Calculated properties

When a vanadium-for-titanium substitution in HfTiSe₃Te (P2₁/m, no. 11) (1 in 4) is calculated with HSEsol, the net spin magnetisation per cell is 1.938 μB and the largest on-site spin moment is 1.914 μB.
When a chromium-for-yttrium substitution (Cr_Y) in M-YTaO₄ (1 in 4) is calculated with PBEsol+SOC, the net spin magnetisation per cell is 2.999 μB, the largest on-site spin moment is 2.782 μB and the largest single-atom μ_orb (magnitude) is 0.054 μB.
When an antimony-for-tellurium substitution (Sb_Te) (site 5 of 6) in MgZn₅Te₆ (P3m1, no. 156) (1 in 18) is calculated with r2SCAN meta-GGA (remark: doubtful), the net spin magnetisation per cell is 0.334 μB and the largest on-site spin moment is 0.057 μB.
We ran r2SCAN meta-GGA on a manganese-for-tantalum substitution (Mn_Ta) in M-type LuTaO₄ (C2/c, no. 15) (1 in 4) and found that its net spin magnetisation per cell is 2 μB and its largest on-site spin moment is 1.642 μB.
We ran r2SCAN meta-GGA on a manganese-for-scandium substitution (Mn_Sc) (site 2 of 3) in Sc₃InN₄ (Pmmn, no. 59) (1 in 12) and found that its net spin magnetisation per cell is 4 μB and its largest on-site spin moment is 3.639 μB.
When a neutral missing chlorine atom (v_Cl) (site 3 of 3) in C₃Se₂Cl₄ (P2₁/m, no. 11) (36-atom cell) is calculated with r2SCAN+D3(BJ), the net spin magnetisation per cell is 1 μB and the largest on-site spin moment is 0.376 μB.
We ran BLYP+D3(BJ) on P substituting for Se (site 2 of 4) in In5Ga3Te4Se4 (P3m1) (1 in 12) (remark: doubtful) and found that its net spin magnetisation per cell is 0.471 μB and its largest on-site spin moment is 0.148 μB.
When a cadmium-for-lanthanum substitution (Cd_La) in double perovskite MgLa₂GeO₆ (1 in 6) is calculated with rev-vdW-DF2 (remark: doubtful), the net spin magnetisation per cell is 0.354 μB and the largest on-site spin moment is 0.028 μB.
We ran r2SCAN+rVV10 on Cl substituting for F in elpasolite-type K2LiFeF6 (Fm-3m) (1 in 24) and found that its net spin magnetisation per cell is 20 μB and its largest on-site spin moment is 4.157 μB.
We ran MS0 on a neutral missing nitrogen atom (v_N) (site 1 of 2) in K₃CuC₄N₄ (R3c, no. 161) (24-atom cell) and found that its net spin magnetisation per cell is 3 μB and its largest on-site spin moment is 1.144 μB.
We ran vdW-DF2 on the neutral lithium interstitial (Liᵢ) in Cu₂MnSiSe₄ (I-42m, no. 121) (32-atom cell) and found that its net spin magnetisation per cell is 19 μB and its largest on-site spin moment is 4.034 μB.
We ran DFT (PBEsol) on N substituting for O (site 3 of 3) in KLaTi2O6 (P4/mmm) (1 in 24) and found that its net spin magnetisation per cell is 1 μB and its largest on-site spin moment is 0.207 μB.